SOGGA11 gives a neutral germanium antisite on the palladium site (site 2 of 5) in tetragonal Pd12Ag3Ge (P4/mmm, no. 123) (32-atom supercell, elemental reference states) (remark: doubtful: it includes the strain energy of another functional's geometry) a formation enthalpy of -0.78 eV.